DFT results

formula & symmetry & system & theory & refractive index at 589 nm, if that lies below the direct gap & birefringence at 589 nm, if that lies below the direct gap \\
\hline
ordered Mg$_{0.25}$Zn$_{0.75}$Te & No. 121 & gap: own, wavelength: 589, thickness: 500 & r2SCAN with independent particles and r2SCANh's gap, at 589 nm & 2.79 & 0.000 \\
CuNbO$_3$ & No. 12 & gap: HSE06, wavelength: 589, thickness: 500 & r2SCAN with independent particles and HSE06's gap, at 589 nm & 2.446 & 0.252 \\
brookite (TiO$_2$) & - & gap: G0W0, wavelength: 589, thickness: 500 & r2SCAN with independent particles and G0W0's gap, at 589 nm & 2.44 & 0.090 \\
CaBiTaO$_5$ & No. 4 & gap: HSE06, wavelength: 589, thickness: 500 & r2SCAN with independent particles and HSE06's gap, at 589 nm & 2.21 & 0.106 \\
orthorhombic In$_2$Mo$_3$O$_{12}$ & - & gap: HSE06, wavelength: 589, thickness: 500 & r2SCAN with independent particles and HSE06's gap, at 589 nm & 1.83 & 0.007 \\
Bi$_2$MgSnO$_6$ & No. 146 & gap: HSE06, wavelength: 589, thickness: 500 & r2SCAN with independent particles and HSE06's gap, at 589 nm & 2.277 & 0.048 \\
CaGa$_2$Si$_2$O$_8$ & No. 2 & gap: HSE06, wavelength: 589, thickness: 500 & r2SCAN+rVV10 with independent particles and HSE06's gap, at 589 nm & 1.64 & 0.026 \\
GaCrTeO6 & P42nm & gap: HSE06, wavelength: 589, thickness: 500 & r2SCAN+U with independent particles and HSE06's gap, at 589 nm & 2.07 & 0.127 \\